Simulation summary

Crystal; Symmetry; System; Method; Remark; Result; measured
ilmenite-type magnesium metasilicate; -; -; r²SCAN; -; "mass density 3.80 g/cm³; atomization energy per atom 5.94 eV atom⁻¹"; density 3.8 g/cm³ (ilmenite, 298 K)
ReNF; Pmn2₁, #31; spin-restricted; r²SCAN; -; volume 11.7 Å3/atom; -
VMnLa₂O₆; C2/m, #12; -; r2SCANh; -; "Eg (r2SCANh) 1.32 eV; ΔEg (smallest vertical gap minus band gap, r²SCANh) 0.05 eV"; -
Mn₄NaO₈; C2/m, #12; -; r2SCAN+U+rVV10; the magnetic order is undecided; magnetization M 0.38 Bohr magnetons per atom; -
Mn₂CaBaO₆; P31c, #159; -; r²SCAN; -; "mass density 5.31 g/cm³; atomization energy per atom 5.32 eV atom⁻¹"; -
SbF3; R3m; -; r2SCAN+D4; -; ΔHf -2.49 eV atom⁻¹; SbF3 (Ama2): formation enthalpy -216.6 kcal/mol (298 K)
BeCuLuP₂; P-3m1, #164; spin-restricted; r²SCAN; -; "G-modulus 63 GPa; Young's modulus E 158 GPa"; -
Rh₂OsLi; Imm2, #44; -; GGA-PBE; -; "G-modulus 72 GPa; Young's modulus E 192 GPa"; -